Calculated properties

| compound | space group | theory | remark | result | experiment |
|---|---|---|---|---|---|
| cubic SnTe(100) covered by cubic VN(100) | - | r2SCAN+rVV10 | this method failed a lab check: work of separation | work of separation 0.651 J/m² | - |
| tetragonal ZrO2(001) covered by fcc Cu(100) | - | r2SCAN+rVV10 | this method failed a lab check: work of separation | work of separation 1.15 J/m² | - |
| pyrochlore La2Zr2O7(110) covered by α-W(110) | - | r2SCAN+rVV10 | this method failed a lab check: work of separation | work of separation 1.12 J/m² | - |
| TiSe2/1L-SnS contact | - | r2SCAN+rVV10 with HSE06 band edges | this method failed a lab check: a barrier's change between two contacts, against spectra | electron barrier 1.85 eV; hole barrier 0.283 eV | - |
| tetragonal BaO2(001) covered by tetragonal Si3Ge(112) [diamond structure (110)], fit 2 | - | r2SCAN+rVV10 | - | work of separation 2.24 J/m²; shortest distance across 1.60 Å; interface dipole 1.01 eV | - |
| eta2-CuAl | C2/m | r2SCAN meta-GGA | - | density 5.49 g/cm³; energy above competing phases -13 meV/atom; cohesive energy 3.98 eV/atom; states at Fermi level 0.19 per eV per atom | density 5.31 g/cm³ (η) |
| LiCu3 | I4/mmm, no. 139 | r2SCAN meta-GGA | - | density 7.10 g/cm³; energy above competing phases 25 meV/atom; cohesive energy 3.32 eV/atom; states at Fermi level 0.29 per eV per atom | - |
| tetragonal CsAgO(100)/cuprite Cu2O(111) junction | - | r2SCAN+rVV10 with HSE06 band edges | - | valence offset (film less substrate) -0.256 eV; conduction offset (film less substrate) 0.525 eV | - |